| Compound | Space group | Case | Method | Remark | Result |
|---|---|---|---|---|---|
| rocksalt TaC | Fm-3m | -0.8% biaxial strain in the (001) plane | PBE | - | average DOS within approximately ±0.2 eV of the Fermi level 0.317 states/eV per atom; Fermi velocity averaged over the Fermi surface 9.528 10⁵ m/s; strain energy 3.406 meV atom⁻¹; half-trace of the in-plane stress tensor (compression negative) -6.339 GPa |
| ordered Hf0.5Zr0.5SnSe4 | - | 2D slab, +3% biaxial strain in its plane | LDA | doubtful | average DOS within approximately ±0.2 eV of the Fermi level 0.210 states/eV per atom |
| BaNbO2S | P4/mmm | - | PW91 | - | average DOS within approximately ±0.2 eV of the Fermi level 0.266 states/eV per atom |
| B2 NiSi | Pm-3m | - | PBE | - | average DOS within approximately ±0.2 eV of the Fermi level 0.319 states/eV per atom; Fermi velocity averaged over the Fermi surface 6.890 10⁵ m/s |
| Ta2WSi6 | C222 | - | PBEsol | - | average DOS within approximately ±0.2 eV of the Fermi level 0.298 states/eV per atom |
| Au4In | P-6m2 | - | r2SCAN | - | average DOS within approximately ±0.2 eV of the Fermi level 0.270 states/eV per atom |
| Mn2FeNi | P4/mmm | +0.5% biaxial strain in the (100) plane | PBEsol | doubtful | average DOS within approximately ±0.2 eV of the Fermi level 1.385 states/eV per atom; Fermi velocity averaged over the Fermi surface 2.628 10⁵ m/s; strain energy 0.691 meV atom⁻¹; half-trace of the in-plane stress tensor (compression negative) 2.148 GPa |
| Mo2Ru | Fm-3m | at 3 GPa | revPBE | - | average DOS within approximately ±0.2 eV of the Fermi level 1.074 states/eV per atom; Fermi velocity averaged over the Fermi surface 4.440 10⁵ m/s |
| hexagonal close-packed Pt | - | - | PBEsol | - | average DOS within approximately ±0.2 eV of the Fermi level 1.767 states/eV per atom |
| SrSiCS | - | sheet | r2SCAN | doubtful | average DOS within approximately ±0.2 eV of the Fermi level 0.472 states/eV per atom |
| Ir2PtPdSi4 | Pm | - | r2SCAN | - | average DOS within approximately ±0.2 eV of the Fermi level 0.134 states/eV per atom |
| LiBiSe3 | R-3c | - | PBE | - | average DOS within approximately ±0.2 eV of the Fermi level 0.604 states/eV per atom |